Calculated properties

When MoO2Cl2 adsorbed on a full inhibitor layer of 1,2,4-triazole (bound by triazole + NH2* → C2H2N3* + NH3; 3.4 per nm²), less one molecule per cell, on amorphous Si3N4 with 4.3 NH2 and 4.3 NH per nm² (1.16 nm² cell) is calculated with r2SCAN+rVV10 (remark: one patch of a glass that a learned potential made; the slab has a lower form), the minimum Mo(molecule)–N(inhibitor) distance is 2.39 Å, the elevation of the precursor's Mo above the highest non-hydrogen atom of the undisturbed layer is 0.5 Å and the Bader charge of the adsorbate is -0.13 e.
We ran r2SCAN+rVV10 on MoO2Cl2 adsorbed on a full inhibitor layer of 1,2,4-triazole (bound by triazole + OH* → C2H2N3* + H2O; 3.4 per nm²) on a-SiO2 slab with 4.1 surface OH per nm² (1.45 nm² supercell) (remark: one patch of a glass that a learned potential made; the slab has a lower form) and found that its minimum Mo(molecule)–N(inhibitor) distance is 2.28 Å, its elevation of the precursor's Mo above the highest non-hydrogen atom of the undisturbed layer is 0.0 Å and its Bader charge of the adsorbate is -0.14 e.